Computed values

[AFQMC on cohesion (with the RPA's size correction)] CsAg2Cl3 [Immm, no. 71]: auxiliary-field QMC cohesive energy E_coh = 2.98 eV atom⁻¹, correlation share of E_coh = 34 %
[r²SCAN+U] Li2Mn3F8 [P-1, no. 2]: net spin moment = 0.38 μ_B/atom
[r²SCAN+rVV10] ordered Mg0.5Cd0.5Se [P-4m2, no. 115]: net spin moment = 0.00 μ_B/atom
[HSE06] Na2MnSn3O8 [R3m, no. 160]: computed VBM–CBM gap = 2.52 eV
[the RPA on the spins' coupling (on r²SCAN+U's orbitals)] calcite-type VBO3 (remark: too small to rank the orders): FM stabilisation energy in the random-phase approximation (RPA) = 3 meV per magnetic atom
[r²SCAN] CePtBi [F-43m]: largest atomic magnetic moment = 0.93 μ_B, magnetic polarization J = 0.00 T, energy of the lowest non-ferromagnetic order relative to the ferromagnetic state = -1 meV per magnetic atom
[PBEsol] Ti3IrN [Cmcm, no. 63]: bulk modulus K = 221 GPa
[HSE06] InSiSe3 [P-31m]: heat of formation = -0.59 eV atom⁻¹